Calculated properties

We ran LAK ΔSCF on r2SCAN geometries on a Zn atom (neighbours O at 1.85, 1.90 and 2.00 Å; nearest metal Zn at 3.00 Å; 2.04 Å from the defect) at an O vacancy (charge +2; the missing O was bonded to 1 Ga and 2 Zn; nearest metals Zn at 2.0 Å, Zn at 2.0 Å, Ga at 2.6 Å, Ga at 2.9 Å and In at 3.7 Å) in amorphous InGaZnO₄ (a-InGaZnO₄) (remark: not checked against measurements; a learned potential made the glass; includes a lasting rearrangement of the glass; without the cell's charged background, about 0.2 eV higher per unit of positive charge) and found that its Zn 2p chemical shift in binding energy, referenced to the average of all Zn sites in the defect-free film is 0.93 eV. We ran r2SCAN+rVV10 on the reaction Si-H + H2 → Si-H + H2 of one molecule with one Si-H bond in a-SiC:H with 42 at.% H (modeled as Si₄₀C₄₄H₆₀) (at one 1.47 Å bond picked for a low transition state, with the attacked Si bonded to 1 H and 3 C, and the leaving H to 1 Si, at the transition state) (remark: the glass is a bond-switching model; other bonds change too) and found that its net Bader charge of the silicon atom under attack is 2.74 e, its QTAIM charge of the leaving H atom is -0.40 e, its net atomic charge of the molecule's attacking H from Bader analysis is -0.44 e and its QTAIM charge of the transferred H atom is 0.07 e.